Calculated properties

Ca₃Ni₇Zn₂ (No. 166); r2SCAN meta-GGA; hyperbolic spectral bandwidth Δ(ħω) 0.00 eV; average interband contribution to Im(ε) in the 800–2500 nm range 49